r²SCAN run on P substituting for Al at the (101)[010] symmetric tilt grain boundary in θ-CuAl2, substituting on the most open Al site, one solute atom per 0.92 nm² (remark: not checked against measurements; a lower structure of the clean boundary exists) finished: E_seg relative to a substitutional site in bulk CuAl2 (negative if bound) = 0.06 eV